DFT results

formula; symmetry; case; method; remark; shortest Au–C separation, defect charge +1 [Å]; shortest Au–C separation, defect charge -1 [Å]
C; #227; Au_i; DFT (r2SCAN); "the guest may have taken a host atom's site; this charge state isn't settled"; 1.90; 1.86